First-principles data

Q: What does rev-vdW-DF2 give for the CH3NCH2 adsorbate on W(110) (remark: this method missed its lab check on binding energies)?
A: The Gibbs adsorption energy within the harmonic approximation at 200 °C and 10 Pa is -1.50 eV, the Gibbs adsorption energy within the harmonic approximation at 300 °C and 10 Pa is -1.23 eV and the Gibbs adsorption energy within the harmonic approximation at 400 °C and 10 Pa is -0.96 eV.

Q: What does DFT (r2SCAN) give for a free-standing 3.02 nm thick (0001) film of Os in P63/mmc (14 atomic layers) (remark: this method missed its lab check on elements' work functions)?
A: The WF is 5.36 eV.

Task: estimate the DFT (r2SCAN) result for an O atom (bonded to 2 In, 1 Ga and 1 Zn; 3.04 Å from the defect) at an O vacancy holding one H (charge -1; as H on metal; the missing O was bonded to 2 In and 1 Ga; nearest metals Zn at 1.7 Å, In at 2.0 Å, In at 2.5 Å, Zn at 3.0 Å and Ga at 3.5 Å) in amorphous InGaZnO4 cooled from the melt at 270 K/ps (remark: not checked against measurements; a learned potential made the glass; it may ionize in a larger cell; metals trap two of the electrons, and in HSE06 such forms are almost never as stable as charge +1; without the cell's charged background, about 0.2 eV higher per unit of positive charge; with the core hole its sign may differ).
Answer: initial-state chemical shift of the O 1s binding energy from its mean in the defect-free film -0.03 eV and change in the atom's initial-state O 1s binding energy on introducing the defect -0.17 eV

Q: What does r²SCAN+rVV10 give for the reaction P-O + HF → P-F + H-O of one molecule with one P-O bond in Si32P4O74 model of phosphosilicate glass with one phosphorus atom per eight silicon atoms (before reaction, molecule adjacent to a single bond of length 1.58 Å selected for low TS energy, target P bound to 4 O, departing O bound to 2 P with a bond angle of 132°) (remark: the glass is a bond-switching model; other bonds change too; the molecule is no longer intact at the start)?
A: The Bader charge on P at the site of attack is 3.80 e, the Bader charge q(O) of the leaving atom is -1.53 e, the Bader charge on the F atom of the molecule is -0.82 e and the q_Bader(transferred H) is 0.69 e.